DFT results

Compound & Symmetry & Case & Functional & Remark & Result \\
\hline
Pb$_{3}$SSe$_{2}$ & Immm & $\mathrm{Se_{Pb}}^{0}$ defect (site 2 of 2), simulation box of 30 atoms & hybrid DFT (HSE06) & - & calculated widest gap near the Fermi level 0.959 eV; calculated gap between filled and empty levels 0.959 eV \\
YIn2N3 & Immm & (010) surface, 9.6 Å film & DFT-PBEsol & - & surface energy 0.92 J/m² \\
GeSiTiW & Pmm2 & - & DFT-PBEsol & - & density of states within about 0.4 eV of the Fermi level 0.463 states/eV per atom \\
ordered TaMoAs$_{0.5}$P$_{1.5}$ & Cm & - & DFT-PBEsol & - & lattice constant a 11.70 Å; lattice constant b 3.303 Å; lattice constant c 6.547 Å; density 9.863 g/cm³; mean distance to the nearest neighbour 2.483 Å; β of the conventional cell 106.2 ° \\
manganese phosphide (MnP) & - & (100) thin film, thickness of about 8 Å, with substitution of the outermost P by B & DFT-PBE & - & work function 4.85 eV \\
YSc2InN4 & I4/mmm & - & PET-OMAD-S (machine-learned potential) & - & volume 12.4 Å³ per atom \\
W5Ge2Si8 & I4mm & Nb substituting for W (site 5 of 5), 10% Nb & DFT-PBEsol & - & lattice constant a 3.228 Å; lattice constant c 39.67 Å; mean distance from the doped site to its 10 nearest neighbours 2.660 Å; change in volume per atom 0.645 % \\
CoGe$_{2}$Ni & Pmn2$_{1}$ & - & RPBE & doubtful: it includes the strain energy of another functional's geometry & formation energy -0.23 eV per atom \\
HfNi$_{2}$Sb & P6$_{3}$/mmc & $\mathrm{Nb_{Hf}}$ defect, 25% Nb substitution & DFT (r2SCAN) & - & density of states within about 0.4 eV of the Fermi level 0.506 states/eV per atom \\
Bi$_{2}$Sb$_{4}$Se$_{3}$Te$_{6}$ & C2/m & freestanding sheet, thickness 1 layer & DFT (LDA) & - & calculated band gap 0.75 eV \\
zinc-blende GaP & F-43m & (110) surface, 13.6 Å film & DFT (r2SCAN) & - & mean distance to the nearest neighbour 2.341 Å; distance between the film's outermost nuclei 11.95 Å; shortest distance between two atoms 2.316 Å \\
ordered Hf$_{0.5}$Zr$_{0.25}$Ti$_{0.25}$O$_{2}$ & Cm & $\mathrm{Ti_{Hf}}^{0}$ defect (site 1 of 2), 36-atom cell, chemical potentials of the pure elements & SevenNet-l3i5 (machine-learned potential) & - & formation energy 1.61 eV \\